Simulation summary

Calculations on an isolated slab with 6 metal-atom layers built from bulk ferroelectric Pca21 ZrO₂ in the (001) orientation (polar axis c, with 2 × (O added as a peroxide) on each face per 27 Å² cell, faces named by its polarization as cut) with r2SCAN+rVV10 (remark: not checked against measurements; the film left that phase as it relaxed, and what it became depends on the search) yield an excess normal force per unit width per face along the 5.06 Å cell edge (positive in tension) of -1.83 N/m, an excess stress per surface transverse to the 5.06 Å cell edge (positive values tensile) of 2.85 N/m and an abs. excess shear stress (per face, along the 5.06 Å cell axis) of 2.25 N/m.
Calculations on an isolated slab with 8 metal-atom layers built from bulk P42/nmc Hf₀.₅Zr₀.₅O₂ in the (112) orientation (1 O replaced (2 F for each) per 37 Å² surface cell per side, layer-by-layer Hf/Zr ordering, indices of the 3.6 × 3.6 × 5.2 Å bulk cell) with r2SCAN+rVV10 (remark: not checked against measurements; the film left that phase as it relaxed, and what it became depends on the search) yield an excess normal force per unit width per face along the 5.06 Å cell edge (positive in tension) of -1.57 N/m, an excess stress per surface transverse to the 5.06 Å cell edge (positive values tensile) of 0.25 N/m and an abs. excess shear stress (per face, along the 5.06 Å cell axis) of 0.02 N/m.